AFQMC on cohesion (against r²SCAN) predicts that Sc$_{2}$GeTe$_{4}$ (C2/m) has an auxiliary-field quantum Monte Carlo correction to the cohesive energy of -0.01 eV per atom.
AFQMC on cohesion (against r²SCAN) predicts that Ba$_{2}$CaP$_{2}$O$_{8}$ (C2/m) has an auxiliary-field quantum Monte Carlo correction to the cohesive energy of -0.07 eV per atom.
AFQMC on cohesion (against r²SCAN) gives CdMg$_{5}$O$_{6}$ (C2/m) an auxiliary-field quantum Monte Carlo correction to the cohesive energy of -0.04 eV per atom.
AFQMC on cohesion (against r²SCAN) predicts that Li4AgF5 (C2/m) has an auxiliary-field quantum Monte Carlo correction to the cohesive energy of 0.01 eV per atom.
AFQMC on cohesion (against r²SCAN) predicts that InLiK$_{2}$F$_{6}$ (Fm$\bar{3}$m) has an auxiliary-field quantum Monte Carlo correction to the cohesive energy of 0.01 eV per atom.
AFQMC on cohesion (against r²SCAN) gives Zn$_{3}$Sr$_{2}$As$_{2}$O$_{2}$ (I4/mmm) an auxiliary-field quantum Monte Carlo correction to the cohesive energy of -0.11 eV per atom.
AFQMC on cohesion (against r²SCAN) gives chalcopyrite zinc silicon nitride an auxiliary-field quantum Monte Carlo correction to the cohesive energy of 0.04 eV per atom.
AFQMC on cohesion (against r²SCAN+rVV10) gives NaCl-type magnesium selenide an auxiliary-field quantum Monte Carlo correction to the cohesive energy of -0.14 eV per atom.
AFQMC on cohesion (against r²SCAN+rVV10) gives InZnAsTe (R3m) an auxiliary-field quantum Monte Carlo correction to the cohesive energy of -0.13 eV per atom.
AFQMC on cohesion (against r²SCAN+rVV10) predicts that LiK$_{2}$Sb (Cmcm) has an auxiliary-field quantum Monte Carlo correction to the cohesive energy of -0.04 eV per atom.
AFQMC on cohesion (against r²SCAN+rVV10) predicts that BaRbBr$_{3}$ (R3c) has an auxiliary-field quantum Monte Carlo correction to the cohesive energy of -0.07 eV per atom.
AFQMC on cohesion (against r²SCAN+rVV10) predicts that SnCa$_{2}$Cl$_{6}$ (P$\bar{3}$1m) has an auxiliary-field quantum Monte Carlo correction to the cohesive energy of -0.09 eV per atom.
AFQMC on cohesion (against r²SCAN+rVV10) predicts that CuK$_{2}$P (Cmcm) has an auxiliary-field quantum Monte Carlo correction to the cohesive energy of -0.19 eV per atom.
AFQMC on cohesion (against r²SCAN) predicts that InNaS$_{2}$ (R$\bar{3}$m) has an auxiliary-field quantum Monte Carlo correction to the cohesive energy of 0.11 eV per atom.
AFQMC on cohesion (against r²SCAN+rVV10) gives CdAs2 (I4122) an auxiliary-field quantum Monte Carlo correction to the cohesive energy of -0.21 eV per atom.
AFQMC on cohesion (against r²SCAN+rVV10) gives BeGeAs$_{2}$ (I$\bar{4}$2d) an auxiliary-field quantum Monte Carlo correction to the cohesive energy of -0.14 eV per atom.